Calculated properties

[r²SCAN molecular dynamics] initially bare Si(100), with buckled dimers (p(2×2)), then modified (added HBr: 5.1 per nm²), recoil ejection of SiHBr from the surface, kick along the outward normal to the group SiHBr as a whole, which has 2 Si-Si bonds to the surface and whose Si lies 2.12 Å below the highest atom, 1.18 nm² cell at 0 K, one trajectory after a recoil of 10.37 eV: net restoring force F acting on the recoiling SiHBr at 13.53 fs = 3.01 eV/Å, net restoring force F acting on the recoiling SiHBr at 26.5 fs = 3.61 eV/Å, net restoring force F acting on the recoiling SiHBr at 39.7 fs = 3.52 eV/Å, net restoring force F acting on the recoiling SiHBr at 57.3 fs = 2.87 eV/Å, net restoring force F acting on the recoiling SiHBr at 74.9 fs = 1.95 eV/Å, net restoring force F acting on the recoiling SiHBr at 96.9 fs = 0.96 eV/Å